[r2SCAN] tetragonal HfMoN [P4/nmm], O_N, sublattice concentration 1/8: lattice constant a = 3.172 Å, lattice constant c = 7.828 Å, mean distance from the doped site to its 6 nearest neighbours = 2.292 Å, change in volume per atom = -0.138 %
[PBEsol] cubic ordered Rb0.5K0.5CuH2 [F-43m] (remark: doubtful: the cell's symmetry or starting geometry may have kept it from a lower structure): static permittivity = 12.0
[PET-OMat-S (machine-learned potential)] monoclinic Sr3Au4Cu2 [C2/m]: volume = 25.0 Å³/atom
[r2SCAN] monoclinic Ag2Zn3Al2 [C2/m], Zn_Ag[0], 28-atom supercell: density of states within about 0.4 eV of the Fermi level = 0.303 states/eV per atom
[r2SCAN] Sc2Sn [P4/nmm]: density of states within about 0.4 eV of the Fermi level = 0.739 states/eV per atom
[WC] orthorhombic SrMgZn2F8(010) slab [Cmmm], film 10.6 angstroms in thickness: ionization energy = 7.51 eV
[r2SCAN] NbW2Mo5 [I4/mmm], neutral Mo-on-Nb antisite, 32-atom cell: density of states within about 0.4 eV of the Fermi level = 0.484 states/eV per atom
[PET-MAD-S 1.6 (machine-learned potential)] orthorhombic Pb4SnTe5 [Immm], V_Pb[0] (site 1 of 2), pure-element reservoirs, 30-atom supercell: defect formation energy = 0.98 eV
[PBEsol] TaNbCo5Ni [P4/mmm], Fe substituting for Co (next to 8 Co and 4 Nb), 1 in 20: substitution energy = 0.26 eV
[OFR2] trigonal ordered Hf0.6Zr0.4Se1.2Te0.8 [P3m1], V_Zr[0] (site 2 of 2), 45-atom supercell: density of states within about 0.4 eV of the Fermi level = 0.192 states/eV per atom
[r2SCAN+rVV10] monoclinic ordered InSe0.75S0.25 [Pm], sheet, 2-layer (remark: doubtful): ionization energy = 6.08 eV
[DD-r2SCANH] chalcopyrite-type zinc silicon phosphide, Ru_Si, Ru doping level: 10%: theoretical widest gap near the Fermi level = 1.426 eV, theoretical gap between filled and empty levels = 1.426 eV; vs observed: undoped ZnSiP2 (chalcopyrite, I-42d): band gap = 2.07 eV (298 K, pseudodirect, possibly indirect)
[PBEsol] monoclinic YScPt2Ag2 [Pm]: volume = 18.7 Å³/atom
[r2SCAN+SOC] BaAgSn [P4/nmm], (100) surface, 7.3 Å film (remark: doubtful): density of states within about 0.2 eV of the Fermi level = 0.796 states/eV per atom
[r2SCAN] orthorhombic ordered AuCu2Mg0.5Zn0.5 [C222]: density of states within about 0.4 eV of the Fermi level = 0.278 states/eV per atom, shear modulus (Hill average) = 36.34 GPa, Young's modulus (Hill average) = 99.93 GPa, energy of mixing from AuCu2Zn and AuCu2Mg in the I-4m2 structure = 5.492 meV/atom, Poisson's ratio (Hill average) = 0.375, longitudinal speed of sound in a polycrystal = 4.064 km/s
[r2SCAN] monoclinic Ti4CrCN4 [C2/m] (remark: not the ground state; doubtful: the average over energy may be far from the value at the Fermi level itself, and can even change the other way): density of states within about 0.4 eV of the Fermi level = 0.362 states/eV per atom
[PBEsol] Pt4Cu2Al9 [P3m1], neutral Pt vacancy (site 3 of 4), 45-atom cell: density of states within about 0.4 eV of the Fermi level = 0.222 states/eV per atom
[HISS+SOC] trigonal HgZn2S2Se(11-20) slab [P3m1], film 6.0 angstroms in thickness: theoretical smallest direct gap = 2.949 eV
[BEEF-vdW] tetragonal Ca2Pt4CuGe3 [P-4m2], V_Pt[0] (site 3 of 3), pure-element reservoirs, 30-atom supercell (remark: doubtful: it includes the strain energy of another functional's geometry): defect formation energy = 0.88 eV
[r2SCAN] trigonal Ca3ZnAl3Ge2 [P31m], Cu_Ge, sublattice concentration 1/6: density of states within about 0.4 eV of the Fermi level = 0.309 states/eV per atom
[r2SCAN] cubic Cs2TcBr6(110) slab [Fm-3m], film 11.1 angstroms in thickness: mean distance to the nearest neighbour = 2.781 Å, distance between the film's outermost nuclei = 11.04 Å, shortest distance between two atoms = 2.490 Å
[PBEsol] La2CoPtO6 [P21/c], neutral O vacancy (site 2 of 3), 40-atom cell, from the pure elements: defect formation energy = 2.87 eV
[r2SCAN] orthorhombic La3In2(010) slab [Immm], film 3.7 angstroms in thickness: surface energy = 1.11 J/m2
[MS-B86bl] tetragonal ordered MgSe0.5Te0.5(110) slab [I-42d], film 8.8 angstroms in thickness: electron affinity = 2.81 eV